DFT results

Task: estimate the HSE06-D3(BJ)//r²SCAN+rVV10 with a CCSD(T) cluster correction result for the etch step (*O)3SiF + H2(g) → (*O)2SiHF + *OH (H2 breaking the Si-O back bond) on amorphous SiO2 slab terminated with OH at an areal density of 4.1 nm⁻² (at the Si atom initially bonded to one F (1.58 Å) and three O (1.60, 1.61, 1.63 Å), 1.63 Å bond cleaved, 1.45 nm² surface cell) (remark: not checked against measurements; one patch of a glass that a learned potential made; one site of one small amorphous model; the reference surface relaxed to a lower form; the surface is metastable, as it has a lower form).
Answer: pre-reaction adsorption energy (negative = favorable) -0.07 eV and product energy relative to the separated reactants 0.16 eV

Task: estimate the LAK on r²SCAN geometries result for an O atom (bonded to 2 In and 2 Zn at 1.98 to 2.16 Å) in amorphous InGaZnO4 (cooled at 3 K/ps) (defect-free, quenched sample 8) (remark: such values missed their lab check; a learned potential made the glass).
Answer: ¹⁷O QCC (C_Q) -2.37 MHz